First-principles data

Mg₂Li₂Sr₃P₄ (P3̄m1) | PBEsol | m_h* (harmonic average over directions) 0.383 m₀ | shear modulus (VRH average) 40.85 GPa | isotropic Young's modulus in the Voigt–Reuss–Hill (VRH) scheme 97.13 GPa | C11 112.0 GPa | C12 26.79 GPa